r2SCAN molecular dynamics run on pristine (100) facet of TiN, one impact of a neutral 15 eV Ar atom, incident along the normal, aimed at a point 0.1 Å from the middle of the widest gap between the top atoms, on a line that passes 1.40 Å from N at the top and 1.58 Å from N at the top, slab at 0 K (remark: one trajectory, not a mean) finished: Ar projectile depth at deepest penetration (from the topmost host atom, positive downward) = -0.84 Å, closest-approach distance r_min of the projectile to any nitrogen atom = 2.06 Å, closest-approach distance r_min of the projectile to any titanium atom = 1.94 Å, maximum recoil energy of any Ti target atom = 1.87 eV, maximum recoil energy of any N target atom = 1.19 eV